Relaxed structures from a DFT study of Zn on Si's site at the Frank partial of interstitial type in Si (Fd-3m)

They can include metastable forms and reference structures, such as a clean host or a free molecule. Learned potentials proposed many of the starting structures, and made any amorphous part.

The defect in the dipole's cell (Si623Zn), relaxed in r2SCAN:
624
Lattice="20.0514 -20.3168 -0.0005 20.2121 20.3168 -0.0013 0 0 15.3992" pbc="T T T"
Si 25.36 -12.388 0.016
Si 18.646 -9.758 0.024
Si 14.108 -9.172 0.005
Si 20.898 -9.013 0.046
Si 25.553 6.785 0.04
Si 18.796 9.021 0.04
Si 25.566 9.178 0.003
Si 21.043 9.772 0.018
Si 14.339 12.404 0.02
Si 25.374 -10.045 0.063
Si 27.66 -9.517 0.106
Si 27.656 -7.134 0.124
Si 14.131 -6.779 0.053
Si 20.921 -6.662 0.091
Si 29.92 -6.551 0.134
Si 23.201 -5.973 0.109
Si 16.366 -5.906 0.091
Si 23.242 -3.597 0.148
Si 16.381 -3.525 0.136
Si 11.798 -2.817 0.13
Si 18.659 -2.745 0.142
Si 21.032 2.746 0.132
Si 27.89 2.825 0.118
Si 23.308 3.529 0.119
Si 16.451 3.6 0.146
Si 23.321 5.91 0.067
Si 16.494 5.977 0.104
Si 9.78 6.563 0.132
Si 18.771 6.668 0.081
Si 12.044 7.144 0.121
Si 12.047 9.528 0.106
Si 14.329 10.059 0.06
Si 29.937 -4.153 0.177
Si 25.528 -2.886 0.172
Si 18.709 -0.372 0.201
Si 20.983 0.373 0.199
Si 14.165 2.892 0.177
Si 9.76 4.165 0.177
Si 25.517 -0.464 0.282
Si 14.175 0.468 0.296
Si 11.914 -0.298 0.433
Si 27.776 0.307 0.424
Si 8.302 -1.34 1.471
Si 31.389 1.352 1.464
Si 6.015 -1.135 1.593
Si 33.737 -1.113 1.645
Si 33.676 1.149 1.586
Si 19.749 -19.144 1.733
Si 35.848 -1.94 1.728
Si 5.957 1.127 1.651
Si 3.848 1.96 1.729
Si 37.814 1.982 1.718
Si 22.091 18.353 1.723
Si 19.944 19.162 1.737
Si 17.561 -15.993 1.82
Si 19.757 -15.206 1.829
Si 6.385 -4.768 1.84
Si 8.502 -3.636 1.843
Si 31.183 3.647 1.833
Si 33.301 4.78 1.829
Si 19.937 15.22 1.848
Si 22.132 16.011 1.831
Si 24.122 -16.057 1.857
Si 13.072 -13.211 1.86
Si 26.446 -13.249 1.94
Si 19.756 -12.877 1.865
Si 15.256 -12.238 1.875
Si 21.99 -12.143 1.91
Si 15.266 -9.881 1.929
Si 10.788 -9.581 1.886
Si 17.498 -9.033 1.948
Si 10.85 -7.201 1.893
Si 33.332 -4.727 1.894
Si 35.628 -4.241 1.864
Si 6.367 4.743 1.891
Si 28.827 7.207 1.881
Si 22.188 9.03 1.947
Si 28.869 9.587 1.887
Si 24.414 9.888 1.925
Si 17.705 12.158 1.918
Si 24.426 12.246 1.886
Si 19.939 12.887 1.895
Si 26.609 13.222 1.867
Si 13.254 13.263 1.944
Si 28.751 -10.437 2.03
Si 22.007 -9.808 1.973
Si 24.286 -9.184 1.992
Si 31.003 -7.487 2.043
Si 24.307 -6.82 2.03
Si 17.52 -6.672 2.013
Si 12.975 -6.042 1.981
Si 19.781 -5.893 2.024
Si 12.967 -3.604 2.046
Si 26.721 3.606 2.033
Si 19.911 5.89 2.01
Si 26.708 6.043 1.968
Si 22.172 6.667 1.989
Si 15.388 6.826 2.025
Si 8.699 7.5 2.041
Si 15.412 9.191 1.988
Si 17.685 9.821 1.962
Si 10.963 10.449 2.031
Si 26.588 -6.2 2.053
Si 26.623 -3.793 2.087
Si 19.812 -3.529 2.062
Si 28.901 -3.146 2.137
Si 15.231 -2.758 2.072
Si 22.099 -2.794 2.077
Si 22.122 -0.417 2.131
Si 17.57 0.411 2.136
Si 24.462 2.745 2.051
Si 17.593 2.791 2.075
Si 10.793 3.156 2.139
Si 19.879 3.525 2.054
Si 13.071 3.8 2.089
Si 13.108 6.209 2.051
Si 15.306 -0.354 2.193
Si 24.387 0.349 2.18
Si 28.812 -0.707 2.423
Si 10.879 0.718 2.43
Si 8.827 -0.07 3.334
Si 30.864 0.081 3.327
Si 5.039 -1.926 3.54
Si 34.652 1.939 3.532
Si 32.538 -1.582 3.565
Si 2.885 -1.157 3.639
Si 36.808 1.176 3.633
Si 7.157 1.598 3.571
Si 20.764 -18.346 3.662
Si 20.84 -16.005 3.746
Si 16.459 -15.231 3.749
Si 36.846 -1.138 3.652
Si 2.851 1.156 3.654
Si 34.503 4.228 3.746
Si 18.932 18.361 3.668
Si 23.054 -15.259 3.783
Si 16.424 -12.909 3.796
Si 23.084 -12.946 3.832
Si 18.642 -12.113 3.787
Si 11.927 -10.242 3.811
Si 14.08 -9.182 3.842
Si 9.703 -6.545 3.807
Si 5.182 -4.216 3.756
Si 9.726 -4.154 3.791
Si 32.25 -3.868 3.815
Si 7.447 3.883 3.815
Si 29.957 4.161 3.781
Si 29.972 6.551 3.796
Si 32.103 7.711 3.785
Si 27.731 10.246 3.816
Si 21.049 12.114 3.824
Si 27.78 12.611 3.796
Si 23.261 12.922 3.807
Si 16.616 12.963 3.84
Si 23.226 15.244 3.763
Si 16.646 15.278 3.793
Si 18.862 16.017 3.769
Si 25.365 -12.389 3.864
Si 25.393 -10.046 3.905
Si 18.64 -9.773 3.874
Si 27.674 -9.517 3.949
Si 20.896 -9.025 3.912
Si 14.131 -6.789 3.906
Si 20.921 -6.674 3.945
Si 23.321 5.909 3.917
Si 18.771 6.668 3.931
Si 25.554 6.785 3.891
Si 18.796 9.021 3.89
Si 25.571 9.178 3.852
Si 21.042 9.772 3.868
Si 14.325 10.059 3.91
Si 14.338 12.404 3.87
Si 27.658 -7.134 3.973
Si 29.921 -6.55 3.983
Si 23.199 -5.978 3.961
Si 16.377 -5.948 3.958
Si 29.938 -4.152 4.027
Si 16.388 -3.55 3.996
Si 23.242 -3.602 3.999
Si 25.527 -2.888 4.022
Si 11.799 -2.818 3.979
Si 18.662 -2.759 3.996
Si 20.982 0.369 4.049
Si 21.031 2.743 3.983
Si 27.888 2.823 3.967
Si 14.165 2.891 4.023
Si 23.308 3.527 3.97
Si 16.451 3.6 3.996
Si 9.759 4.166 4.027
Si 16.493 5.978 3.953
Si 9.779 6.564 3.982
Si 12.043 7.146 3.972
Si 12.041 9.529 3.954
Si 25.516 -0.466 4.132
Si 18.708 -0.381 4.053
Si 14.176 0.466 4.14
Si 11.914 -0.299 4.28
Si 27.775 0.306 4.274
Si 8.302 -1.34 5.321
Si 31.387 1.351 5.314
Si 6.015 -1.134 5.443
Si 33.675 1.151 5.437
Si 33.736 -1.112 5.496
Si 5.957 1.127 5.501
Si 19.75 -19.136 5.587
Si 35.847 -1.938 5.579
Si 3.848 1.961 5.58
Si 37.814 1.987 5.567
Si 22.09 18.355 5.574
Si 19.944 19.166 5.589
Si 24.121 -16.056 5.709
Si 17.56 -15.984 5.67
Si 19.762 -15.214 5.67
Si 13.059 -13.216 5.707
Si 19.765 -12.879 5.706
Si 15.234 -12.246 5.716
Si 10.797 -9.581 5.744
Si 10.851 -7.201 5.742
Si 6.385 -4.768 5.691
Si 33.332 -4.727 5.744
Si 35.627 -4.24 5.715
Si 8.504 -3.636 5.692
Si 31.179 3.646 5.682
Si 6.366 4.744 5.743
Si 33.294 4.776 5.678
Si 28.83 7.208 5.734
Si 28.876 9.588 5.741
Si 24.428 12.246 5.736
Si 19.939 12.887 5.745
Si 26.611 13.222 5.717
Si 19.937 15.22 5.699
Si 22.131 16.012 5.681
Si 26.445 -13.247 5.792
Si 21.998 -12.134 5.756
Si 15.233 -9.887 5.762
Si 22.041 -9.797 5.831
Si 24.31 -9.186 5.827
Si 17.458 -9.134 5.79
Si 12.974 -6.042 5.831
Si 26.71 6.044 5.819
Si 22.172 6.667 5.839
Si 22.19 9.03 5.796
Si 15.41 9.192 5.837
Si 17.684 9.82 5.812
Si 24.416 9.888 5.775
Si 17.705 12.157 5.768
Si 13.254 13.263 5.794
Si 28.747 -10.436 5.883
Si 31.002 -7.487 5.893
Si 24.311 -6.821 5.882
Si 17.535 -6.741 5.895
Si 26.59 -6.199 5.902
Si 19.785 -5.924 5.888
Si 26.625 -3.791 5.937
Si 12.966 -3.604 5.893
Si 19.811 -3.549 5.917
Si 15.229 -2.752 5.916
Si 22.097 -2.802 5.929
Si 24.462 2.744 5.901
Si 17.593 2.791 5.923
Si 19.88 3.525 5.903
Si 26.721 3.606 5.884
Si 13.071 3.799 5.937
Si 19.912 5.89 5.859
Si 13.108 6.208 5.9
Si 15.388 6.827 5.874
Si 8.698 7.5 5.892
Si 10.961 10.449 5.883
Si 28.903 -3.144 5.987
Si 15.304 -0.351 6.037
Si 22.12 -0.422 5.981
Si 24.386 0.347 6.03
Si 17.57 0.412 5.984
Si 10.793 3.156 5.988
Si 28.813 -0.706 6.274
Si 10.88 0.717 6.279
Si 8.828 -0.07 7.184
Si 30.864 0.083 7.179
Si 5.036 -1.923 7.39
Si 32.536 -1.582 7.416
Si 7.158 1.598 7.421
Si 34.653 1.944 7.381
Si 20.762 -18.328 7.516
Si 2.882 -1.151 7.489
Si 36.846 -1.134 7.502
Si 2.847 1.164 7.505
Si 36.809 1.183 7.484
Si 18.931 18.362 7.518
Si 20.833 -15.979 7.605
Si 23.054 -15.252 7.636
Si 16.455 -15.22 7.596
Si 16.421 -12.885 7.636
Si 18.617 -12.087 7.564
Si 5.182 -4.213 7.605
Si 9.727 -4.154 7.641
Si 29.959 4.165 7.633
Si 34.5 4.235 7.595
Si 29.98 6.555 7.649
Si 32.113 7.717 7.641
Si 27.781 12.611 7.647
Si 23.226 15.245 7.613
Si 16.645 15.278 7.642
Si 18.861 16.018 7.619
Si 23.081 -12.938 7.682
Si 25.364 -12.386 7.718
Si 11.947 -10.236 7.669
Si 14.108 -9.176 7.714
Si 9.704 -6.545 7.657
Si 32.249 -3.868 7.666
Si 7.447 3.884 7.666
Si 25.555 6.785 7.741
Si 18.796 9.021 7.739
Si 25.572 9.178 7.702
Si 21.043 9.772 7.717
Si 27.732 10.246 7.667
Si 21.049 12.114 7.674
Si 14.337 12.403 7.72
Si 23.261 12.922 7.657
Si 16.616 12.963 7.689
Si 25.384 -10.042 7.762
Zn 18.685 -9.674 7.786
Si 27.667 -9.517 7.806
Si 20.939 -9.045 7.759
Si 27.657 -7.133 7.824
Si 14.131 -6.784 7.752
Si 20.945 -6.69 7.804
Si 29.921 -6.55 7.833
Si 23.208 -5.968 7.813
Si 16.372 -5.929 7.795
Si 23.251 -3.594 7.849
Si 16.383 -3.541 7.832
Si 11.799 -2.818 7.827
Si 18.659 -2.756 7.841
Si 21.032 2.744 7.832
Si 27.891 2.826 7.818
Si 23.309 3.527 7.819
Si 16.451 3.6 7.845
Si 23.322 5.909 7.767
Si 16.493 5.978 7.802
Si 9.779 6.564 7.833
Si 18.771 6.668 7.78
Si 12.043 7.145 7.821
Si 12.041 9.528 7.805
Si 14.325 10.059 7.76
Si 29.937 -4.152 7.877
Si 25.534 -2.881 7.872
Si 18.709 -0.379 7.9
Si 20.982 0.37 7.898
Si 14.165 2.891 7.872
Si 9.76 4.166 7.878
Si 25.52 -0.461 7.982
Si 14.175 0.468 7.987
Si 11.915 -0.299 8.129
Si 27.778 0.31 8.124
Si 8.302 -1.34 9.171
Si 31.39 1.357 9.164
Si 6.014 -1.134 9.292
Si 33.738 -1.108 9.344
Si 33.677 1.155 9.287
Si 19.748 -19.133 9.434
Si 35.847 -1.938 9.427
Si 5.958 1.128 9.351
Si 3.85 1.963 9.43
Si 37.816 2 9.416
Si 22.089 18.357 9.423
Si 19.943 19.168 9.437
Si 17.559 -15.967 9.518
Si 19.744 -15.148 9.512
Si 19.734 -12.784 9.537
Si 6.385 -4.766 9.54
Si 8.504 -3.636 9.542
Si 31.186 3.653 9.533
Si 33.302 4.79 9.532
Si 19.937 15.22 9.548
Si 22.131 16.013 9.531
Si 24.121 -16.053 9.559
Si 13.082 -13.2 9.56
Si 26.446 -13.246 9.642
Si 15.261 -12.208 9.575
Si 21.991 -12.117 9.603
Si 10.798 -9.58 9.594
Si 10.852 -7.2 9.592
Si 33.332 -4.727 9.594
Si 35.627 -4.239 9.563
Si 6.366 4.745 9.594
Si 28.831 7.209 9.585
Si 22.19 9.03 9.645
Si 28.878 9.588 9.59
Si 24.417 9.888 9.624
Si 17.705 12.157 9.617
Si 24.428 12.246 9.585
Si 19.939 12.887 9.594
Si 26.611 13.223 9.567
Si 13.254 13.263 9.644
Si 28.747 -10.436 9.735
Si 15.265 -9.847 9.653
Si 22.061 -9.779 9.67
Si 24.325 -9.178 9.709
Si 17.473 -8.998 9.658
Si 31.003 -7.487 9.743
Si 24.319 -6.814 9.731
Si 17.5 -6.654 9.745
Si 12.975 -6.038 9.68
Si 19.775 -5.901 9.716
Si 12.966 -3.601 9.743
Si 26.722 3.608 9.734
Si 19.912 5.89 9.709
Si 26.712 6.045 9.669
Si 13.108 6.208 9.75
Si 22.173 6.667 9.688
Si 15.388 6.827 9.724
Si 8.698 7.501 9.743
Si 15.41 9.191 9.687
Si 17.684 9.82 9.661
Si 10.961 10.449 9.734
Si 26.596 -6.194 9.754
Si 26.628 -3.788 9.787
Si 19.813 -3.534 9.762
Si 28.905 -3.142 9.837
Si 22.099 -2.793 9.775
Si 15.228 -2.747 9.762
Si 22.123 -0.416 9.831
Si 17.57 0.414 9.831
Si 24.463 2.747 9.751
Si 17.593 2.792 9.772
Si 10.793 3.156 9.838
Si 19.88 3.525 9.752
Si 13.072 3.799 9.787
Si 15.304 -0.349 9.884
Si 24.388 0.35 9.88
Si 28.815 -0.704 10.123
Si 10.88 0.717 10.128
Si 8.828 -0.07 11.033
Si 30.866 0.086 11.027
Si 5.034 -1.921 11.239
Si 34.654 1.946 11.234
Si 32.538 -1.58 11.264
Si 2.88 -1.148 11.338
Si 36.847 -1.132 11.349
Si 36.81 1.185 11.33
Si 7.157 1.598 11.271
Si 20.758 -18.316 11.356
Si 20.824 -15.963 11.441
Si 2.842 1.169 11.353
Si 34.508 4.236 11.445
Si 18.931 18.363 11.366
Si 23.048 -15.25 11.483
Si 16.462 -15.215 11.453
Si 16.427 -12.893 11.492
Si 23.076 -12.936 11.527
Si 18.633 -12.064 11.494
Si 11.933 -10.233 11.528
Si 9.704 -6.544 11.506
Si 5.181 -4.212 11.454
Si 9.727 -4.154 11.491
Si 32.25 -3.866 11.515
Si 7.447 3.884 11.516
Si 29.961 4.166 11.482
Si 29.982 6.556 11.498
Si 32.116 7.719 11.489
Si 27.732 10.247 11.516
Si 21.049 12.113 11.523
Si 27.781 12.612 11.496
Si 23.261 12.922 11.506
Si 16.616 12.963 11.539
Si 23.226 15.245 11.462
Si 16.646 15.278 11.491
Si 18.861 16.018 11.468
Si 25.36 -12.385 11.566
Si 25.4 -10.043 11.623
Si 18.626 -9.721 11.572
Si 14.086 -9.167 11.564
Si 20.893 -9.01 11.583
Si 14.128 -6.773 11.607
Si 20.923 -6.659 11.64
Si 16.356 -5.877 11.65
Si 23.322 5.911 11.617
Si 18.771 6.668 11.63
Si 25.555 6.786 11.591
Si 18.796 9.021 11.588
Si 25.572 9.179 11.552
Si 21.043 9.772 11.566
Si 14.325 10.058 11.61
Si 14.338 12.403 11.57
Si 27.679 -9.516 11.664
Si 27.661 -7.132 11.675
Si 29.923 -6.549 11.684
Si 23.203 -5.971 11.657
Si 29.939 -4.151 11.727
Si 23.244 -3.596 11.697
Si 16.374 -3.507 11.695
Si 25.53 -2.884 11.721
Si 11.799 -2.817 11.677
Si 18.659 -2.745 11.689
Si 18.71 -0.372 11.75
Si 20.984 0.374 11.748
Si 21.033 2.747 11.682
Si 27.891 2.826 11.668
Si 14.165 2.891 11.722
Si 23.309 3.53 11.669
Si 16.451 3.6 11.694
Si 9.76 4.165 11.728
Si 16.494 5.978 11.652
Si 9.779 6.563 11.683
Si 12.044 7.144 11.672
Si 12.042 9.528 11.656
Si 25.518 -0.463 11.832
Si 14.176 0.468 11.838
Si 11.915 -0.299 11.98
Si 27.777 0.308 11.974
Si 8.301 -1.34 13.02
Si 31.39 1.355 13.014
Si 6.014 -1.134 13.142
Si 33.678 1.152 13.137
Si 33.738 -1.11 13.194
Si 5.955 1.128 13.2
Si 19.75 -19.131 13.279
Si 35.848 -1.938 13.275
Si 3.847 1.963 13.278
Si 37.814 1.989 13.268
Si 22.089 18.355 13.272
Si 19.945 19.171 13.283
Si 24.117 -16.054 13.407
Si 17.56 -15.986 13.369
Si 19.752 -15.188 13.379
Si 13.077 -13.206 13.41
Si 19.749 -12.856 13.413
Si 15.259 -12.227 13.425
Si 10.788 -9.579 13.448
Si 10.849 -7.199 13.444
Si 6.385 -4.767 13.389
Si 33.333 -4.726 13.443
Si 35.628 -4.239 13.412
Si 8.504 -3.636 13.392
Si 31.186 3.65 13.383
Si 6.364 4.744 13.442
Si 33.303 4.784 13.38
Si 28.831 7.209 13.433
Si 28.87 9.587 13.444
Si 24.427 12.246 13.435
Si 19.939 12.887 13.444
Si 26.61 13.223 13.416
Si 19.937 15.219 13.397
Si 22.131 16.012 13.38
Si 26.444 -13.247 13.49
Si 21.987 -12.136 13.456
Si 15.268 -9.87 13.475
Si 22.008 -9.801 13.509
Si 24.288 -9.18 13.539
Si 17.5 -9.015 13.51
Si 12.97 -6.034 13.532
Si 26.711 6.044 13.519
Si 22.172 6.668 13.538
Si 22.188 9.031 13.495
Si 15.412 9.191 13.536
Si 17.685 9.82 13.51
Si 24.415 9.888 13.473
Si 17.706 12.157 13.467
Si 13.255 13.264 13.494
Si 28.753 -10.437 13.589
Si 31.004 -7.487 13.593
Si 24.309 -6.817 13.579
Si 17.514 -6.654 13.56
Si 26.59 -6.199 13.602
Si 19.779 -5.885 13.569
Si 26.624 -3.791 13.637
Si 12.964 -3.597 13.597
Si 19.812 -3.522 13.611
Si 22.099 -2.79 13.625
Si 15.222 -2.73 13.622
Si 24.463 2.747 13.601
Si 17.594 2.794 13.623
Si 19.88 3.527 13.603
Si 26.722 3.607 13.583
Si 13.073 3.797 13.638
Si 19.911 5.891 13.559
Si 13.11 6.206 13.6
Si 15.389 6.826 13.574
Si 8.697 7.5 13.592
Si 10.965 10.449 13.587
Si 28.902 -3.145 13.687
Si 22.123 -0.414 13.68
Si 15.301 -0.338 13.742
Si 17.569 0.417 13.683
Si 24.388 0.351 13.729
Si 10.794 3.155 13.688
Si 28.813 -0.706 13.973
Si 10.88 0.716 13.979
Si 8.827 -0.07 14.883
Si 30.865 0.083 14.876
Si 5.037 -1.925 15.089
Si 32.537 -1.583 15.114
Si 7.157 1.597 15.12
Si 34.654 1.942 15.083
Si 20.762 -18.337 15.211
Si 2.883 -1.155 15.188
Si 36.846 -1.138 15.2
Si 2.848 1.159 15.203
Si 36.809 1.175 15.182
Si 18.933 18.363 15.214
Si 20.833 -15.994 15.298
Si 23.049 -15.256 15.335
Si 16.463 -15.226 15.302
Si 16.427 -12.904 15.344
Si 18.641 -12.096 15.349
Si 5.182 -4.215 15.304
Si 9.725 -4.153 15.342
Si 29.96 4.163 15.331
Si 34.507 4.232 15.295
Si 29.979 6.554 15.348
Si 32.114 7.715 15.338
Si 27.778 12.611 15.347
Si 23.226 15.244 15.311
Si 16.647 15.279 15.341
Si 18.863 16.019 15.317
Si 23.079 -12.942 15.38
Si 11.945 -10.237 15.368
Si 9.701 -6.543 15.357
Si 32.249 -3.868 15.365
Si 7.447 3.882 15.363
Si 27.722 10.246 15.366
Si 21.049 12.113 15.373
Si 23.261 12.922 15.356
Si 16.617 12.964 15.389
